Calculated properties

PBEsol gives an As_Al center in B2 AlRu (Pm-3m, cubic) (1 in 16) an electronic density of states near the Fermi level (within about 0.4 eV) of 0.667 states/eV per atom.
PBEsol predicts that N substituting for O (next to 2 W) in RuWO5 (Amm2) (under +0.75% of biaxial strain in the (100) plane (on the ordered crystal's own axes), 5% N) has an electronic density of states near the Fermi level (within about 0.4 eV) of 0.270 states/eV per atom.
r2SCAN predicts that Hf2ZrTiN4 (Cmmm) has an electronic density of states near the Fermi level (within about 0.4 eV) of 0.342 states/eV per atom.
PBE+D3(BJ) gives a neutral V_Se center (site 3 of 4) in 4H-NbSe2 (36-atom cell) (remark: doubtful) an electronic density of states near the Fermi level (within about 0.4 eV) of 0.686 states/eV per atom.
rVV10 predicts that a neutral S vacancy (next to 3 W) in TaWS4 (P-6m2) (24-atom cell) has an electronic density of states near the Fermi level (within about 0.4 eV) of 0.391 states/eV per atom.
LDA predicts that 1T-TiS2 (under +3% of biaxial strain in the (0001) plane) has an electronic density of states near the Fermi level (within about 0.4 eV) of 0.231 states/eV per atom.
r2SCAN+D3(BJ)-ATM gives a N_C center (site 1 of 2) in Si3CGe2 (Cm, monoclinic) (1 in 6) an electronic density of states near the Fermi level (within about 0.4 eV) of 0.108 states/eV per atom.
PBEsol predicts that a neutral V_Sn center in SnZnAg6 (Pmm2, orthorhombic) (32-atom cell) has an electronic density of states near the Fermi level (within about 0.4 eV) of 0.292 states/eV per atom.
PBE gives SnInAg6 (Pmm2, orthorhombic) an electronic density of states near the Fermi level (within about 0.4 eV) of 0.310 states/eV per atom.
AM05 predicts that an Au_Rh center in RhZr2 (I4/mcm, tetragonal) (1 in 8) has an electronic density of states near the Fermi level (within about 0.4 eV) of 1.258 states/eV per atom.
PBEsol gives a Mo_Nb center in Al2Ru4NbTi (R-3m, rhombohedral) (1 in 4) (remark: doubtful) an electronic density of states near the Fermi level (within about 0.4 eV) of 0.387 states/eV per atom.
vdW-DF gives a neutral V_Se center (next to 1 Ta and 2 W) in a sheet of WTaSe4 (36-atom cell) an electronic density of states near the Fermi level (within about 0.4 eV) of 0.461 states/eV per atom.